DFT results

Q: What does transition-state theory on rev-vdW-DF2//r²SCAN+rVV10 give for MoCl5 adsorbed on a full inhibitor layer of acetone (bound by acetone → C3H5O* + ½ H2; 4.6 per nm²) on clean molybdenum (110) surface (lateral cell area 1.54 nm², under 10 Pa of gas) (remark: not checked against measurements; each molecule is taken to wait as the bound ion; the adsorbed precursor is ionized, so this holds only at about one per cell; with estimated vibrations)?
A: The log10 θ_eq of the intact molecule at 400 °C, neglecting reactions is -3.0.

Q: What does ωB97X-D3(BJ) give for the gas-phase reaction MoOF4 + Si(NH2)(OSiH3)3 → Mo(NHSi(OSiH3)3)(OH)F4 (second reactant: a molecular model of an amino group on oxide; surface modeled: silicon oxynitride)?
A: The change in entropy from reactants to products at 298 K and 1 bar is -201.5 J/(mol K) and the zero-point energy correction to the reaction enthalpy is 5.5 kJ/mol.

Q: What does r2SCAN meta-GGA give for an O atom (bonded to 1 In, 1 Ga and 2 Zn; 2.46 Å from the defect) at interstitial H (charge -1; as H on metal; nearest metals Zn at 1.7 Å, In at 1.9 Å, Zn at 2.9 Å, In at 2.9 Å and In at 3.4 Å) in low-density amorphous InGaZnO4 (5.53 g/cm³) (remark: not checked against measurements; a learned potential made the glass; usually not the lowest form at this charge; without the cell's charged background, about 0.2 eV higher per unit of positive charge; with the core hole its sign may differ)?
A: The O 1s binding energy shift in the initial-state approximation, relative to the O mean in the pristine film is 0.29 eV and the change in the atom's initial-state O 1s binding energy on introducing the defect is -0.29 eV.

Task: estimate the HSE06-D3(BJ)//r²SCAN+rVV10 result for the reaction InCl3(N2H4)* + N2H4(g) → InCl3(N2H4)2* at a top In atom (originally bonded to 5 O) on bare bixbyite In2O3(111) (1.78 nm² cell) (remark: not checked against measurements; a state may be metastable).
Answer: ΔE of ligand uptake -1.32 eV